First-principles data

Ru(0001) with adsorbed H2O
functional: rev-vdW-DF2
shortest bond from adsorbate O to surface Ru: 2.28 Å
O-H bond length within the adsorbate: 0.98 Å